* As1 La2 Pt2 Sb1 (No. 12): r²SCAN+SOC (remark: doubtful: the cell and its end members may not have kept one structure) energy of mixing from LaPtAs and LaPtSb in the P63/mmc structure 7.853 meV/atom
* As1 La4 Pt4 Sb3 (No. 44): GGA-PBEsol (remark: doubtful: the cell and its end members may not have kept one structure) energy of mixing from LaPtAs and LaPtSb in the P63/mmc structure 8.056 meV/atom